Calculated properties

FeCo4Pt6Ni (space group Pmm2, no. 25) was studied in DFT-r2SCAN, where its net spin moment equals 1.2 μ_B/atom.

Within DFT-PBEsol, Mn2Ge (space group P63/mmc, no. 194) (↑↓↑↓ spin stacking of (11-20) planes) is found to have a net spin moment of 0.0 μ_B/atom.

Within DFT-PBEsol, MnCo2Ir2ZnGa2 (space group P4mm) is found to have a net spin moment of 0.5 μ_B/atom.

Within DFT (LDA), Ca2CrO3I (space group P4/nmm, no. 129) is found to have a net spin moment of 0.4 μ_B/atom.

Within DFT-HSE06, V4CoSe8 (space group C2/m, no. 12) is found to have a net spin moment of 0.5 μ_B/atom.

Within DFT-HSE06, TbTlS2 (space group R-3m, no. 166) is found to have a net spin moment of 1.5 μ_B/atom.

Within DFT-r2SCAN, UAgSn (space group P63/mmc, no. 194) is found to have a net spin moment of 1.0 μ_B/atom.

Ti6Co5Ir (space group Immm, no. 71) (-2% [010] uniaxial strain) was studied in DFT-HSE06, where its net spin moment equals 0.4 μ_B/atom.

Mn6Ge2P (space group P-62m, no. 189) (magnetic ordering: ferromagnetic) was studied in PBEsol+SOC, where its net spin moment equals 1.0 μ_B/atom.

Mn2Fe3Pt2Ni3 (space group P4/mmm, no. 123) was studied in DFT (LDA) (remark: doubtful), where its net spin moment equals 0.4 μ_B/atom.

Within DFT-PBEsol, Ni (space group Fm-3m, no. 225) is found to have a net spin moment of 0.6 μ_B/atom. As measured, it has a saturation moment per atom of 0.61 μB (fcc, 298 K).

Ti2CrN3 (space group I4/mmm, no. 139) (ε_biax = -0.75% in the (001) plane) was studied in DFT-PBEsol, where its net spin moment equals 0.3 μ_B/atom.

Within DFT-r2SCAN, Ca2CeAgS4 (space group P2/m, no. 10) is found to have a net spin moment of 0.1 μ_B/atom.

Sc2TiBiO6 (space group R3, no. 146) was studied in DFT-PBEsol, where its net spin moment equals 0.1 μ_B/atom.

Bi3RuMn2O9 (space group C2/m, no. 12) was studied in DFT-PBEsol, where its net spin moment equals 0.6 μ_B/atom.

Ba2NiO4 (space group Fd-3m) was studied in MS1, where its net spin moment equals 0.3 μ_B/atom.